First-principles data

## AlSCl, neutral S vacancy defect (Vac_S) in a sheet, pure-element reservoirs, 36-atom supercell
DFT-LDA results
remark: doubtful: it includes the strain energy of another functional's geometry
defect formation energy: 4.34 eV

## tetragonal V3Cr5 in P4/mmm, (110) surface, slab thickness = 8.1 Å
GGA-PBEsol results
work function: 4.83 eV

## trigonal Ta2Nb4C3N3 in P-3m1, neutral native C interstitial (C_i), supercell size: 48 atoms
HSE results
density of states within about 0.4 eV of the Fermi level: 0.243 states/eV per atom

## monoclinic K2LaBiSe4 in P2/m
GGA-PBEsol results
remark: doubtful
mean electron mass: 0.28 m_e

## tetragonal MnPd3Al4 in P4/mmm, (110) surface, slab thickness = 6.3 Å
HSE12 results
density of states within about 0.2 eV of the Fermi level: 0.296 states/eV per atom
spin polarisation near the Fermi level: -3.62 %
largest spin moment on one atom: 4.042 μB

## MgSnO2 in Aem2
RS-DDH results
computed widest gap near the Fermi level: 2.311 eV
computed gap between filled and empty levels: 2.311 eV

## trigonal Co2Ag in P-3m1, (10-10) surface, slab thickness = 9.1 Å
DFT-LDA results
remark: doubtful: it includes the strain energy of another functional's geometry
surface energy: 1.52 J/m2

## rhombohedral HfTeH2 in R3m, (11-20) surface, slab thickness = 8.9 Å
DFT-LDA results
remark: doubtful: it includes the strain energy of another functional's geometry
surface energy: 0.95 J/m2

## monoclinic GeC in P2/m, neutral C vacancy defect (Vac_C) (site 2 of 2), 32-atom simulation cell, Ge-rich chemical potentials
SOGGA results
remark: doubtful: it includes the strain energy of another functional's geometry
defect formation energy: 3.35 eV

## RbKC2 in Pnma, (010) surface, 11.4 Å film
HSE results
electron affinity: 0.67 eV

## orthorhombic ordered Sc7Hf0.5Ti0.5 in Amm2, neutral Sc vacancy defect (Vac_Sc) (site 7 of 7), supercell size: 32 atoms
r²SCAN results
density of states within about 0.4 eV of the Fermi level: 1.564 states/eV per atom

## W2SSe2Te in P3m1, Br substituting for Se (site 2 of 2), 1 in 8
MACE-MPA-0+D3(BJ) (machine-learned potential) results
substitution energy: 0.52 eV

## tetragonal ordered Sn0.375Si0.625 in P-4m2, neutral Si vacancy defect (Vac_Si) (next to 4 Si), 32-atom simulation cell, Sn-rich chemical potentials
HSE results
remark: doubtful: it includes the strain energy of another functional's geometry
defect formation energy: 3.99 eV

## rhombohedral V3CoGaSe8 in R3m
GGA-PBEsol results
density of states within about 0.4 eV of the Fermi level: 0.561 states/eV per atom
spin polarisation near the Fermi level: -18.45 %
largest spin moment on one atom: 0.609 μB

## antiperovskite La3AlN in Pm-3m, Ge substituting for Al, 1 in 8
GGA-PBEsol results
substitution energy: -0.90 eV

## famatinite-type Cu3AsSe4, P-for-Se substitution (P_Se), 1 out of 16
HSE results
density of states within about 0.4 eV of the Fermi level: 0.193 states/eV per atom

## orthorhombic InAl2BP4 in Amm2
r²SCAN results
shear modulus (Hill average): 52.09 GPa
Young's modulus (Hill average): 130.7 GPa
Poisson's ratio (Hill average): 0.255
Vickers hardness (empirical estimate): 7.866 GPa
longitudinal speed of sound in a polycrystal: 6.982 km/s
transverse speed of sound in a polycrystal: 4.006 km/s

## monoclinic ZrW2MoS8 in Cm, neutral Li interstitial (Li_i), pure-element reservoirs, 24-atom supercell
r2SCAN+D3(BJ) results
remark: doubtful: the cells may differ in a second way, such as a distortion that only some of them made, so their differences needn't come from the stated change
defect formation energy: -2.43 eV

## Cd3Hg3SeTe5 in P3m1, neutral Hg interstitial, 36-atom cell, from the pure elements
GGA-PBEsol results
defect formation energy: 0.78 eV

## monoclinic CaY2ZrP4 in P2/m, Sc-for-Zr substitution (Sc_Zr), 1 out of 4
r²SCAN results
lattice constant a: 6.827 Å
lattice constant b: 3.961 Å
lattice constant c: 6.902 Å
mean distance from the doped site to its 6 nearest neighbours: 2.759 Å
change in volume per atom: 0.362 %

## monoclinic AgAu2I4 in C2
HSE results
computed band gap: 0.00 eV

## orthorhombic Sc5Pd2As in Fmmm, neutral As-on-Pd antisite (As_Pd), supercell size: 32 atoms
BEEF-vdW results
density of states within about 0.4 eV of the Fermi level: 1.024 states/eV per atom

## Ca4Hf4O11 in Pm, Y substituting for Hf (6-fold site), 1 in 8
GGA-PBEsol results
net spin moment of the cell: 1 μB
largest spin moment on one atom: 0.032 μB

## Hf3ZrS5Te3 in Pm, Bi substituting for Te (next to 2 Hf and 1 Zr), 1 in 6
vdW-DF3-opt2 results
substitution energy: 1.30 eV

## hexagonal FeGa2Al6 in P-62m, (10-10) surface, slab thickness = 18.2 Å
GGA-PBEsol results
net moment: 0.05 μB/atom

## trigonal Al6P2As3Sb in P3m1
HSE results
computed widest gap near the Fermi level: 1.137 eV
computed gap between filled and empty levels: 1.137 eV

## tetragonal ordered In0.5Ga0.25Al0.25Te in I-42m, (100) surface, slab thickness = 12.4 Å
HSE results
surface energy: 0.13 J/m2

## monoclinic CaYCuTe3 in P21/m, (010) surface, slab thickness = 6.3 Å
GGA-PBEsol results
surface energy: 0.75 J/m2

## monoclinic Ta2O5 in C2/m
GGA-PBEsol results
shear modulus (Hill average): 24.39 GPa
Young's modulus (Hill average): 65.24 GPa
Poisson's ratio (Hill average): 0.337
longitudinal speed of sound in a polycrystal: 4.120 km/s
transverse speed of sound in a polycrystal: 2.042 km/s
elastic Debye temperature: 260.8 K
experiment: Ta2O5 (phase not stated): shear modulus = 58 GPa (effective C44 of textured sputtered film, surface acoustic waves), Young's modulus = 140 GPa (deposited film), Poisson's ratio = 0.29 (film), longitudinal speed of sound = 4.8 km/s (textured sputtered film, surface acoustic waves), transverse speed of sound = 2.6 km/s (textured polycrystalline sputtered film)

## monoclinic LiAs in P21/c, neutral As vacancy defect (Vac_As) (site 1 of 2), 32-atom simulation cell, Li-rich chemical potentials
r²SCAN results
defect formation energy: 0.17 eV

## B2 VRu in Pm-3m, K-for-vanadium substitution (K_V), 1 out of 16
r²SCAN results
substitution energy: 5.14 eV

## tetragonal MnPd4Cu4 in I4/mmm
MACE-MPA-0 (machine-learned potential) results
bulk modulus: 145 GPa